Calculated properties

LaNiGeN (space group P4/nmm) by vdW-DF2 → electronic DOS in a window of about ±0.4 eV centered on the Fermi energy 0.461 states/eV per atom
Pt7PdGe2Si6 (space group Pm), neutral Pt vacancy (site 2 of 7), 32-atom cell by r²SCAN → electronic DOS in a window of about ±0.4 eV centered on the Fermi energy 0.242 states/eV per atom